Computed values

atomic H adsorbed on bare Si(111), with adatoms and rest atoms (2×2), coverage 0.65 per nm²
functional: r2SCAN+rVV10
remark: the gap nearly closes, so it's sensitive to the cell and method
distortion energy of the surface on adsorption: 0.40 eV
adsorbate-surface interaction energy E_int at the adsorbed geometry: -3.63 eV
nonlocal dispersion component of E_ads: 0.00 eV
adsorption ΔZPE: 0.21 eV
maximum adsorbate vibrational wavenumber (harmonic approximation): 2118 cm⁻¹

Cl2 adsorbate on a fluorinated m-HfO2(-111) slab, 18.3 F atoms/nm², molecular adsorbate, areal density 0.76 nm⁻²
functional: r2SCAN+rVV10
remark: the surface is metastable, as it has a lower form
distortion energy of the surface on adsorption: 0.05 eV
adsorbate distortion energy: 0.00 eV
adsorbate-surface interaction energy E_int at the adsorbed geometry: -0.43 eV
nonlocal dispersion component of E_ads: -0.21 eV
adsorption ΔZPE: 0.02 eV
maximum adsorbate vibrational wavenumber (harmonic approximation): 543 cm⁻¹